Simulation summary

rVV10 run on monoclinic ordered TiS0.5Se0.5Te (Pm) finished: wavenumber of the lowest-lying optical phonon at the Brillouin zone centre (negative if imaginary) = 84.10 cm-1
PET-OMat-S (machine-learned potential) run on GeSi4C (Imm2) finished: wavenumber of the lowest-lying optical phonon at the Brillouin zone centre (negative if imaginary) = 119.2 cm-1
HSE06 run on monoclinic Zn2BeHgS2Se2 (P2), +3% shear strain between [001] and [010] finished: wavenumber of the lowest-lying optical phonon at the Brillouin zone centre (negative if imaginary) = 49.90 cm-1
HSE06 run on Sc2NiAs (Amm2), -3% biaxial strain in the (001) plane, other dimensions held finished: wavenumber of the lowest-lying optical phonon at the Brillouin zone centre (negative if imaginary) = 147.0 cm-1